Relaxed structures from a DFT study of interstitial C near the interface of Al2O3 on 4H-SiC(0001)

They can include metastable forms and reference structures, such as a clean host or a free molecule. Learned potentials proposed many of the starting structures, and made any amorphous part.

A periodic cell (Al50C76H4O81Si75, charge -2), relaxed in r2SCAN:
286
Lattice="11.0974 0 0 -0.4268 11.0892 0 0.2194 0.2714 24.2736" pbc="T T T"
C 8.163 0.787 0.118
C 10.317 3.076 0.219
C 7.303 3.743 0.201
C 4.268 4.435 0.17
C 6.466 6.652 0.219
C 0.422 8.205 0.199
C 5.565 9.622 0.172
C 0.044 0.085 0.289
C 5.162 1.514 0.312
C 3.416 7.515 0.291
C 8.657 8.906 0.269
C 2.575 10.475 0.283
C 2.201 2.332 0.373
C 1.28 5.236 0.374
C 9.447 5.978 0.421
Si 6.469 0.259 0.8
Si 8.594 2.516 0.784
Si 5.596 3.269 0.837
Si 4.723 6.187 0.77
Si 6.873 8.396 0.792
Si 0.447 1.835 0.883
Si 7.717 5.449 0.897
Si 1.687 7.018 0.87
Si 3.908 9.208 0.911
Si 0.86 9.893 0.883
Si 8.987 10.677 0.856
Si 3.478 1.07 0.981
Si 2.625 4.055 0.997
Si 10.693 4.741 1.048
Si 9.902 7.698 0.989
C 6.458 0.297 2.718
C 8.591 2.524 2.715
C 5.593 3.275 2.739
C 4.722 6.23 2.708
C 6.895 8.44 2.714
C 3.463 1.061 2.823
C 0.483 1.806 2.775
C 2.608 4.033 2.841
C 7.721 5.478 2.783
C 1.738 6.975 2.778
C 9.874 7.711 2.843
C 3.879 9.209 2.784
C 0.905 9.926 2.777
C 9.016 10.668 2.753
C 10.708 4.749 2.878
Si 1.747 0.558 3.425
Si 9.86 1.305 3.393
Si 6.881 2.032 3.357
Si 3.903 2.795 3.43
Si 8.986 4.24 3.426
Si 6.006 5.003 3.388
Si 3.032 5.769 3.425
Si 8.156 7.211 3.416
Si 5.175 7.953 3.368
Si 2.176 8.696 3.429
Si 10.293 9.443 3.431
Si 7.309 10.166 3.379
Si 4.335 10.914 3.418
Si 0.901 3.517 3.458
Si 0.052 6.488 3.472
C 1.755 0.559 5.309
C 9.864 1.309 5.286
C 6.872 2.042 5.256
C 3.895 2.79 5.302
C 0.905 3.522 5.324
C 8.997 4.257 5.304
C 6.009 5.013 5.28
C 3.029 5.761 5.318
C 0.054 6.489 5.344
C 8.163 7.225 5.309
C 5.173 7.96 5.274
C 2.182 8.698 5.322
C 10.299 9.447 5.319
C 7.309 10.173 5.275
C 4.322 10.915 5.299
Si 6.457 0.318 5.912
Si 3.467 1.062 5.929
Si 0.477 1.795 5.935
Si 8.57 2.532 5.913
Si 5.604 3.284 5.913
Si 2.615 4.024 5.938
Si 10.711 4.758 5.94
Si 7.721 5.5 5.924
Si 4.739 6.246 5.937
Si 6.879 8.454 5.929
Si 3.895 9.189 5.944
Si 9.011 10.673 5.932
Si 1.751 6.986 5.992
Si 9.875 7.725 5.974
Si 0.906 9.925 5.973
C 6.454 0.321 7.785
C 3.472 1.071 7.794
C 0.481 1.803 7.799
C 8.564 2.536 7.783
C 5.607 3.294 7.787
C 2.617 4.02 7.807
C 10.709 4.763 7.801
C 7.727 5.508 7.793
C 4.737 6.249 7.819
C 6.878 8.458 7.807
C 3.894 9.194 7.832
C 9.015 10.675 7.809
C 1.744 6.981 7.887
C 9.886 7.731 7.862
C 0.915 9.93 7.861
Si 8.152 0.809 8.435
Si 5.185 1.565 8.42
Si 2.195 2.294 8.446
Si 10.273 3.031 8.399
Si 7.307 3.794 8.439
Si 4.324 4.518 8.444
Si 1.322 5.224 8.461
Si 9.427 5.998 8.458
Si 6.451 6.732 8.456
Si 3.457 7.475 8.504
Si 8.583 8.948 8.471
Si 5.607 9.693 8.464
Si 2.624 10.449 8.481
Si 10.731 11.17 8.463
Si 0.486 8.231 8.618
C 10.24 3.033 10.236
C 11.149 0.117 10.315
C 8.15 0.803 10.32
C 5.21 1.592 10.278
C 2.204 2.283 10.341
C 7.308 3.801 10.334
C 4.325 4.508 10.335
C 1.316 5.127 10.333
C 9.39 5.963 10.316
C 6.445 6.728 10.327
C 8.578 8.945 10.344
C 5.606 9.702 10.346
C 2.675 10.503 10.334
C 3.431 7.472 10.414
C 0.423 7.993 10.579
Si 0.437 1.855 10.899
Si 8.565 2.532 10.871
Si 5.634 3.292 10.921
Si 2.63 3.972 10.943
Si 10.651 4.717 10.928
Si 9.033 10.668 10.916
Si 6.449 0.345 10.973
Si 3.531 1.113 10.972
Si 7.726 5.524 11.026
Si 4.753 6.243 10.964
Si 1.743 6.802 10.995
Si 9.776 7.644 11.017
Si 6.85 8.452 11.002
Si 3.887 9.237 10.997
Si 1.048 10.387 11.278
C 0.724 8.831 11.973
H 0.25 2.087 12.321
O 1.685 0.334 12.493
O 8.475 2.502 12.536
O 10.505 4.614 12.513
H 4.751 6.182 12.451
O 6.35 0.512 12.629
O 3.884 1.29 12.605
O 5.68 3.254 12.589
O 2.816 3.92 12.619
O 1.797 6.397 12.621
O 6.808 8.292 12.599
O 4.031 9.44 12.589
O 9.042 10.701 12.552
O 7.82 5.661 12.655
O 9.518 7.699 12.654
Al 4.108 2.901 13.539
Al 7.956 7.355 13.548
Al 4.354 10.934 13.49
Al 1.575 7.949 13.557
Al 10.109 9.268 13.609
Al 6.948 2.249 13.675
Al 9.348 3.961 13.663
Al 9.664 0.904 13.82
Al 2.544 5.262 13.92
Al 1.71 0.232 14.233
O 10.349 2.518 14.186
O 10.601 10.959 14.367
O 8.053 0.973 14.635
O 5.209 1.923 14.633
O 7.744 3.674 14.61
O 8.606 8.898 14.611
O 2.814 10.412 14.572
O 3.962 4.36 14.725
O 2.754 6.975 14.683
O 0.305 8.447 14.713
O 2.088 1.831 14.87
O 1.243 4.532 14.999
O 9.755 5.14 15.049
Al 0.694 2.811 15.129
O 7.586 6.756 15.246
O 5.215 10.476 15.165
Al 7.946 5.069 15.702
Al 6.742 11.159 15.806
Al 0.109 5.494 15.987
Al 3.765 9.662 15.952
Al 4.767 1.319 16.221
Al 8.119 8.343 16.209
Al 4.44 4.363 16.412
Al 2.816 7.154 16.436
Al 0.333 8.626 16.533
O 10.933 2.339 16.681
O 0.97 6.863 16.697
O 2.279 8.883 16.713
O 0.457 10.516 16.674
O 6.223 4.364 16.762
O 4.494 7.99 16.776
O 6.416 1.348 16.914
O 7.393 9.987 16.936
O 4.068 2.734 17.111
O 3.495 11.097 17.066
O 3.252 5.515 17.239
O 9.666 8.36 17.156
O 8.866 5.033 17.317
Al 0.191 0.814 17.49
O 0.318 4.671 17.63
Al 6.831 2.926 17.677
O 7.256 7.415 17.71
Al 10.015 3.54 17.768
Al 1.888 10.401 17.774
O 8.501 2.602 18.095
Al 5.59 7.767 18.154
O 1.802 1.058 18.328
Al 8.619 6.451 18.338
Al 1.858 5.17 18.366
Al 3.24 2.065 18.516
O 9.608 11.234 18.569
O 0.557 8.974 18.655
Al 7.128 10.287 18.702
O 5.542 9.451 18.886
Al 9.892 8.981 18.961
O 2.357 3.528 19.155
O 10.556 2.678 19.313
O 2.686 9.924 19.273
Al 9.131 1.468 19.415
O 6.142 3.432 19.354
O 9.802 7.18 19.424
O 4.556 1.171 19.481
O 5.331 6.437 19.491
O 7.339 0.788 19.587
O 8.191 9.26 19.625
Al 4.278 10.453 19.61
O 1.698 6.4 19.675
O 8.103 5.491 19.763
Al 1.768 8.396 19.828
Al 6.447 5.092 19.922
Al 0.997 2.83 20.085
Al 5.907 2.011 20.435
O 3.346 8.097 20.636
Al 9.418 6.257 20.92
O 1.51 1.354 21.021
Al 4.423 6.869 21.028
O 10.198 9.666 20.986
O 9.604 1.127 21.217
O 0.71 4.16 21.201
Al 1.513 5.799 21.412
Al 8.505 9.165 21.417
O 4.493 10.307 21.396
Al 11.152 0.242 21.481
O 1.363 9.116 21.519
O 4.424 2.544 21.609
O 3.429 5.456 21.601
O 11.024 6.839 21.724
O 8.28 7.371 21.728
O 7.196 2.326 21.791
O 6.431 5.13 21.775
O 5.716 7.859 21.837
O 9.254 4.671 22.009
Al 3.019 9.329 22.034
O 7.25 10.337 21.972
Al 2.976 1.439 22.107
Al 8.244 0.923 22.378
Al 7.652 3.944 22.505
Al -0.018 8.531 22.506
Al 5.723 9.582 22.471
Al 3.944 4.054 22.611
Al 6.867 6.769 22.564
Al 10.855 4.193 22.728
O 2.769 10.967 23.032
O 0.399 0.361 23.137
O 3.53 8.071 23.143
O 9.346 9.144 23.131
O 2.599 2.814 23.17
O 1.228 5.265 23.219
H 5.353 1.775 23.492
H 9.722 6.3 23.608

A periodic cell (Al50C76H4O81Si75, charge -1, net moment 1 μB), relaxed in r2SCAN:
286
Lattice="11.0974 0 0 -0.4268 11.0892 0 0.2194 0.2714 24.2736" pbc="T T T"
C 8.171 0.783 0.114
C 10.323 3.071 0.219
C 7.31 3.736 0.206
C 4.274 4.428 0.173
C 6.477 6.646 0.218
C 0.427 8.199 0.2
C 5.575 9.616 0.174
C 0.05 0.081 0.293
C 5.168 1.506 0.314
C 3.423 7.506 0.286
C 8.663 8.901 0.268
C 2.582 10.467 0.283
C 2.206 2.325 0.375
C 1.285 5.231 0.376
C 9.453 5.971 0.424
Si 6.478 0.252 0.799
Si 8.601 2.508 0.785
Si 5.602 3.26 0.837
Si 4.732 6.18 0.766
Si 6.88 8.39 0.794
Si 0.452 1.829 0.885
Si 7.724 5.441 0.898
Si 1.693 7.012 0.869
Si 3.915 9.199 0.906
Si 0.865 9.886 0.882
Si 8.992 10.67 0.856
Si 3.484 1.062 0.982
Si 2.63 4.047 0.998
Si 9.907 7.692 0.988
Si 10.698 4.733 1.05
C 6.462 0.285 2.721
C 8.593 2.511 2.72
C 5.596 3.261 2.743
C 4.728 6.218 2.707
C 6.897 8.429 2.718
C 3.466 1.049 2.826
C 0.485 1.794 2.779
C 2.61 4.019 2.844
C 7.725 5.465 2.786
C 1.741 6.963 2.778
C 9.875 7.699 2.844
C 3.882 9.196 2.781
C 0.907 9.916 2.778
C 9.017 10.658 2.757
C 10.71 4.735 2.881
Si 1.749 0.547 3.424
Si 9.862 1.293 3.396
Si 6.884 2.018 3.361
Si 3.906 2.782 3.43
Si 8.988 4.226 3.429
Si 6.01 4.989 3.386
Si 3.037 5.754 3.419
Si 8.155 7.197 3.413
Si 5.177 7.94 3.367
Si 2.178 8.684 3.423
Si 10.294 9.432 3.429
Si 7.31 10.153 3.381
Si 4.338 10.901 3.417
Si 0.903 3.504 3.459
Si 0.053 6.473 3.466
C 1.754 0.545 5.313
C 9.863 1.293 5.295
C 6.872 2.021 5.267
C 3.896 2.771 5.308
C 0.905 3.505 5.33
C 8.997 4.237 5.311
C 6.012 4.992 5.282
C 3.034 5.74 5.312
C 0.05 6.469 5.34
C 8.157 7.206 5.309
C 5.17 7.944 5.278
C 2.179 8.681 5.319
C 10.297 9.432 5.32
C 7.308 10.155 5.283
C 4.321 10.898 5.303
Si 6.455 0.296 5.918
Si 3.466 1.043 5.929
Si 0.475 1.778 5.939
Si 8.568 2.513 5.922
Si 5.606 3.265 5.915
Si 2.616 4.004 5.935
Si 10.71 4.739 5.941
Si 7.721 5.48 5.925
Si 4.742 6.224 5.93
Si 6.874 8.436 5.93
Si 3.889 9.173 5.941
Si 9.01 10.658 5.935
Si 1.753 6.96 5.969
Si 9.868 7.706 5.956
Si 0.905 9.91 5.966
C 6.445 0.29 7.801
C 3.468 1.047 7.803
C 0.476 1.782 7.813
C 8.558 2.512 7.803
C 5.608 3.271 7.797
C 2.618 3.995 7.81
C 10.706 4.74 7.811
C 7.727 5.485 7.802
C 4.741 6.222 7.815
C 9.873 7.71 7.841
C 6.87 8.437 7.817
C 3.877 9.173 7.836
C 9.011 10.659 7.822
C 1.745 6.947 7.855
C 0.908 9.908 7.862
Si 8.138 0.784 8.449
Si 5.183 1.543 8.423
Si 2.192 2.271 8.446
Si 10.266 3.01 8.412
Si 4.323 4.492 8.444
Si 7.306 3.775 8.453
Si 1.323 5.198 8.457
Si 9.428 5.985 8.452
Si 6.451 6.707 8.457
Si 3.452 7.441 8.475
Si 0.479 8.185 8.546
Si 8.578 8.932 8.464
Si 5.585 9.658 8.473
Si 2.609 10.43 8.489
Si 10.728 11.148 8.469
C 11.134 0.116 10.335
C 8.116 0.772 10.346
C 5.215 1.573 10.286
C 2.202 2.251 10.35
C 10.221 3.021 10.265
C 4.324 4.478 10.339
C 1.324 5.085 10.334
C 9.406 5.975 10.318
C 6.452 6.699 10.338
C 8.571 8.94 10.344
C 7.31 3.792 10.365
C 3.426 7.418 10.367
C 5.558 9.644 10.372
C 2.661 10.504 10.367
C 0.451 7.921 10.46
Si 0.427 1.862 10.896
Si 8.541 2.502 10.896
Si 5.63 3.272 10.933
Si 10.662 4.717 10.924
Si 9.012 10.664 10.923
Si 6.402 0.281 10.989
Si 3.552 1.107 10.96
Si 2.63 3.943 10.952
Si 7.752 5.521 11.033
Si 4.753 6.212 10.953
Si 1.757 6.753 10.986
Si 9.789 7.665 11.012
Si 6.844 8.422 11.004
Si 3.825 9.159 10.981
Si 1.012 10.424 11.309
C 0.977 8.704 11.642
H 0.341 2.004 12.347
H 4.748 6.175 12.441
O 10.54 4.662 12.508
O 6.198 0.311 12.619
O 3.763 1.21 12.618
O 8.441 2.445 12.563
O 5.634 3.202 12.602
O 2.79 3.9 12.625
O 1.896 6.456 12.622
O 6.838 8.27 12.602
O 3.737 9.22 12.637
O 9.082 10.74 12.569
O 7.945 5.685 12.668
O 9.634 7.886 12.661
O 1.05 11.09 12.761
Al 1.947 8.183 13.427
Al 4.245 10.81 13.503
Al 4.02 2.843 13.561
Al 8.019 7.397 13.571
Al 9.328 4.116 13.656
Al 9.541 1.087 13.792
Al 6.885 2.359 13.765
Al 9.965 9.498 13.754
Al 2.558 5.304 13.914
O 10.301 2.654 14.178
O 0.49 8.842 14.503
Al 1.119 11.123 14.543
O 7.939 1.048 14.617
O 7.718 3.768 14.593
O 8.552 8.916 14.635
O 2.821 10.324 14.639
O 10.319 11.125 14.589
O 5.172 1.948 14.655
O 3.937 4.354 14.725
O 2.865 7.044 14.661
O 2.036 1.745 14.883
O 1.244 4.544 14.965
O 9.724 5.26 15.03
Al 0.696 2.817 15.076
O 5.209 10.445 15.162
O 7.565 6.803 15.258
Al 7.912 5.124 15.727
Al 6.706 11.177 15.8
Al 0.107 5.512 15.938
Al 3.813 9.642 16.029
Al 4.742 1.339 16.243
Al 8.105 8.376 16.249
Al 4.423 4.372 16.41
Al 2.818 7.165 16.416
Al 0.384 8.697 16.395
O 0.915 6.956 16.467
O 0.615 10.61 16.53
O 10.967 2.403 16.663
O 6.213 4.38 16.764
O 4.518 7.992 16.811
O 2.3 8.872 16.773
O 6.398 1.368 16.915
O 7.375 10.013 16.931
O 4.046 2.751 17.126
O 9.727 8.499 17.072
O 3.517 11.099 17.099
O 3.213 5.532 17.227
O 8.86 5.043 17.308
Al 0.229 0.855 17.415
O 0.323 4.756 17.612
Al 6.842 2.938 17.683
O 7.293 7.442 17.732
Al 10.037 3.573 17.756
Al 1.905 10.401 17.822
O 8.522 2.613 18.057
Al 5.611 7.774 18.189
O 1.804 1.057 18.33
Al 1.873 5.145 18.398
Al 8.62 6.433 18.358
Al 3.243 2.061 18.536
O 9.664 11.257 18.5
O 0.587 9.082 18.638
Al 7.129 10.313 18.699
Al 9.915 9.035 18.896
O 5.561 9.461 18.907
O 2.355 3.525 19.166
O 10.568 2.713 19.297
O 2.711 9.957 19.317
Al 9.165 1.476 19.377
O 6.162 3.448 19.356
O 9.816 7.217 19.376
O 4.576 1.187 19.491
O 5.357 6.444 19.505
O 7.366 0.813 19.566
O 8.231 9.31 19.596
Al 4.305 10.471 19.635
O 1.696 6.416 19.662
O 8.13 5.487 19.773
Al 1.778 8.423 19.828
Al 6.467 5.099 19.942
Al 0.994 2.833 20.102
Al 5.921 2.034 20.445
O 3.36 8.098 20.626
Al 9.445 6.284 20.906
O 1.523 1.361 21.024
Al 4.433 6.878 21.048
O 10.221 9.68 20.993
O 9.626 1.135 21.188
O 0.715 4.174 21.2
Al 1.52 5.815 21.413
Al 8.527 9.185 21.396
O 4.512 10.314 21.413
Al 11.168 0.249 21.483
O 1.378 9.113 21.521
O 4.435 2.554 21.614
O 3.432 5.459 21.597
O 11.033 6.855 21.707
O 8.289 7.392 21.693
O 7.214 2.336 21.789
O 6.45 5.141 21.782
O 5.731 7.87 21.845
O 9.265 4.692 22.014
Al 3.035 9.328 22.035
O 7.268 10.35 21.956
Al 2.989 1.44 22.114
Al 8.267 0.933 22.365
Al 7.67 3.953 22.512
Al -0.012 8.544 22.505
Al 5.75 9.592 22.475
Al 3.944 4.057 22.616
Al 6.893 6.783 22.561
Al 10.861 4.201 22.731
O 2.771 10.964 23.033
O 0.397 0.364 23.141
O 3.53 8.05 23.135
O 9.349 9.139 23.13
O 2.602 2.815 23.172
O 1.229 5.274 23.22
H 5.36 1.767 23.493
H 9.728 6.293 23.61

A periodic cell (Al50C76H4O81Si75, charge +1, net moment 1 μB), relaxed in r2SCAN:
286
Lattice="11.0974 0 0 -0.4268 11.0892 0 0.2194 0.2714 24.2736" pbc="T T T"
C 8.176 0.788 0.116
C 10.324 3.072 0.221
C 7.315 3.738 0.209
C 4.282 4.428 0.166
C 6.485 6.649 0.214
C 0.437 8.2 0.192
C 5.583 9.62 0.169
C 0.057 0.085 0.282
C 5.175 1.511 0.306
C 3.431 7.502 0.273
C 8.675 8.908 0.254
C 2.587 10.467 0.275
C 2.21 2.326 0.364
C 1.291 5.228 0.37
C 9.461 5.973 0.416
Si 6.484 0.258 0.792
Si 8.606 2.513 0.785
Si 5.609 3.264 0.833
Si 4.743 6.18 0.752
Si 6.89 8.395 0.777
Si 8.999 10.679 0.844
Si 0.456 1.834 0.876
Si 7.732 5.443 0.889
Si 1.703 7.009 0.852
Si 3.923 9.201 0.889
Si 0.871 9.892 0.867
Si 3.492 1.066 0.968
Si 2.637 4.045 0.985
Si 10.704 4.734 1.043
Si 9.914 7.694 0.973
C 6.471 0.3 2.717
C 8.602 2.524 2.723
C 5.606 3.271 2.742
C 4.745 6.226 2.691
C 6.907 8.443 2.702
C 9.024 10.674 2.745
C 3.476 1.062 2.814
C 0.492 1.809 2.773
C 2.62 4.021 2.832
C 7.737 5.473 2.778
C 1.754 6.968 2.761
C 9.882 7.71 2.829
C 3.894 9.208 2.764
C 0.914 9.931 2.762
C 10.719 4.743 2.874
Si 5.188 7.952 3.342
Si 1.759 0.568 3.398
Si 9.871 1.308 3.387
Si 6.896 2.032 3.355
Si 3.917 2.792 3.422
Si 9 4.239 3.424
Si 6.026 4.998 3.374
Si 3.058 5.755 3.381
Si 0.061 6.482 3.438
Si 8.159 7.207 3.387
Si 2.19 8.698 3.385
Si 10.299 9.448 3.397
Si 7.319 10.168 3.365
Si 4.347 10.915 3.398
Si 0.913 3.518 3.45
C 1.766 0.582 5.289
C 9.876 1.315 5.295
C 6.89 2.044 5.269
C 3.911 2.788 5.31
C 0.917 3.529 5.334
C 9.016 4.26 5.317
C 6.036 5.007 5.278
C 3.071 5.737 5.265
C 0.063 6.487 5.315
C 8.155 7.222 5.282
C 5.181 7.962 5.261
C 2.194 8.703 5.279
C 10.3 9.456 5.288
C 7.317 10.177 5.273
C 4.332 10.922 5.29
Si 6.467 0.322 5.902
Si 3.477 1.063 5.917
Si 0.485 1.804 5.931
Si 8.586 2.539 5.921
Si 5.622 3.285 5.909
Si 2.633 4.024 5.923
Si 10.726 4.766 5.94
Si 7.74 5.501 5.92
Si 4.766 6.238 5.899
Si 1.798 6.955 5.864
Si 9.858 7.725 5.886
Si 6.883 8.459 5.905
Si 3.901 9.197 5.902
Si 0.915 9.95 5.884
Si 9.017 10.68 5.915
C 1.821 6.934 7.721
C 6.456 0.328 7.792
C 3.47 1.066 7.81
C 0.489 1.811 7.823
C 8.583 2.551 7.817
C 5.624 3.297 7.803
C 2.633 4.026 7.819
C 10.728 4.782 7.841
C 7.757 5.52 7.814
C 4.77 6.24 7.792
C 9.863 7.741 7.774
C 6.88 8.467 7.801
C 3.891 9.207 7.807
C 0.912 9.948 7.774
C 9.015 10.688 7.818
Si 0.531 8.169 8.186
Si 8.147 0.825 8.438
Si 5.186 1.569 8.415
Si 2.204 2.307 8.443
Si 10.289 3.048 8.436
Si 4.343 4.52 8.434
Si 1.353 5.251 8.441
Si 6.47 6.739 8.437
Si 3.497 7.472 8.405
Si 8.581 8.964 8.445
Si 5.598 9.699 8.441
Si 10.73 11.171 8.437
Si 7.322 3.809 8.454
Si 9.455 6.043 8.467
Si 2.599 10.436 8.451
C 0.744 8.021 9.954
C 11.121 0.148 10.336
C 8.115 0.836 10.338
C 5.186 1.593 10.289
C 10.26 3.083 10.319
C 4.341 4.518 10.344
C 6.47 6.745 10.32
C 3.527 7.475 10.311
C 8.505 9.005 10.348
C 5.557 9.715 10.343
C 2.207 2.325 10.365
C 7.322 3.838 10.38
C 1.353 5.24 10.389
C 9.456 6.097 10.372
C 2.582 10.471 10.373
Si 0.46 1.887 10.908
Si 8.555 2.553 10.908
Si 5.628 3.295 10.94
Si 4.797 6.241 10.942
Si 1.9 6.915 10.928
C 0.116 8.637 10.937
Si 8.972 10.72 10.931
Si 6.404 0.34 10.976
Si 3.514 1.112 10.954
Si 2.651 4.032 10.972
Si 10.685 4.809 10.98
Si 7.752 5.576 11.044
Si 6.788 8.47 10.998
Si 3.866 9.213 10.953
Si 9.601 7.778 11.198
Si 0.925 10.277 11.23
H 0.486 1.828 12.381
H 4.739 6.231 12.431
O 1.689 7.252 12.492
O 6.208 0.383 12.611
O 3.66 1.171 12.624
O 8.441 2.451 12.57
O 5.603 3.185 12.615
O 10.542 4.712 12.561
O 6.755 8.32 12.597
O 3.785 9.283 12.599
O 9.062 10.742 12.572
O 2.795 4.035 12.668
O 7.866 5.755 12.671
O 9.494 7.906 12.835
O 1.08 10.306 12.841
Al 4.304 10.825 13.524
Al 4.021 2.805 13.565
Al 7.862 7.421 13.637
Al 9.353 4.078 13.701
Al 2.078 8.521 13.709
Al 9.511 1.069 13.79
Al 6.887 2.322 13.753
Al 9.865 9.461 13.893
Al 2.611 5.205 14.124
O 10.32 2.611 14.15
O 7.925 1.028 14.62
O 5.115 1.818 14.627
O 7.713 3.75 14.586
O 2.793 10.033 14.644
O 10.281 11.101 14.586
O 2.839 6.937 14.669
O 0.408 8.822 14.691
O 8.367 8.997 14.712
Al 1.014 10.93 14.673
O 1.973 1.57 14.806
O 3.972 4.246 14.805
O 1.25 4.45 15.026
Al 0.69 2.705 15.093
O 9.734 5.198 15.074
O 5.216 10.377 15.142
O 7.553 6.769 15.299
Al 7.916 5.084 15.763
Al 6.719 11.12 15.8
Al 0.104 5.446 15.998
Al 3.876 9.553 16.083
Al 4.755 1.324 16.278
Al 8.052 8.357 16.325
Al 4.459 4.331 16.496
O 0.939 6.878 16.539
Al 2.819 7.107 16.459
Al 0.357 8.613 16.58
O 0.61 10.593 16.56
O 10.956 2.346 16.665
O 6.242 4.333 16.787
O 4.542 7.921 16.803
O 2.326 8.811 16.83
O 6.41 1.343 16.899
O 7.337 9.994 16.989
O 3.516 11.049 17.038
O 9.678 8.443 17.119
O 4.051 2.713 17.163
O 8.873 5.018 17.34
O 3.228 5.484 17.254
Al 0.24 0.841 17.492
Al 6.858 2.888 17.722
O 0.333 4.689 17.653
Al 10.038 3.529 17.784
O 7.268 7.403 17.765
Al 1.936 10.397 17.807
O 8.536 2.564 18.078
Al 5.595 7.727 18.233
O 1.841 1.042 18.322
Al 1.872 5.121 18.435
Al 8.629 6.424 18.384
O 9.683 11.187 18.543
Al 3.253 2.058 18.599
O 0.569 9.016 18.589
Al 7.078 10.282 18.744
O 5.511 9.426 18.912
Al 9.89 9.055 18.97
O 2.364 3.512 19.206
O 10.599 2.628 19.284
O 2.675 9.96 19.325
Al 9.164 1.422 19.402
O 6.159 3.42 19.367
O 9.811 7.211 19.411
O 4.584 1.15 19.49
O 5.334 6.41 19.524
O 7.35 0.793 19.575
O 8.181 9.277 19.625
O 1.694 6.408 19.671
Al 4.277 10.434 19.672
O 8.121 5.474 19.79
Al 1.77 8.397 19.82
Al 6.46 5.076 19.96
Al 0.992 2.822 20.132
Al 5.919 2.008 20.466
O 3.367 8.105 20.605
Al 9.438 6.269 20.928
O 10.211 9.667 20.943
O 1.529 1.34 21.016
Al 4.418 6.875 21.074
O 9.622 1.113 21.196
O 0.688 4.173 21.196
Al 1.513 5.802 21.428
Al 8.519 9.17 21.415
O 4.505 10.306 21.432
O 1.366 9.095 21.508
Al 10.742 11.318 21.478
O 4.431 2.537 21.604
O 3.42 5.451 21.601
O 11.033 6.838 21.721
O 8.293 7.38 21.722
O 7.213 2.322 21.796
O 6.438 5.123 21.794
O 5.733 7.863 21.842
O 9.257 4.68 22.02
Al 3.021 9.319 22.037
O 7.267 10.343 21.967
Al 2.984 1.43 22.118
Al 8.266 0.925 22.378
Al 7.665 3.94 22.518
Al -0.003 8.515 22.512
Al 5.75 9.582 22.48
Al 3.95 4.049 22.61
Al 6.887 6.77 22.563
Al 10.85 4.196 22.736
O 2.759 10.953 23.027
O 0.404 0.379 23.131
O 3.529 8.03 23.116
O 9.374 9.157 23.113
O 2.602 2.814 23.162
O 1.228 5.259 23.218
H 5.371 1.775 23.486
H 9.734 6.29 23.602
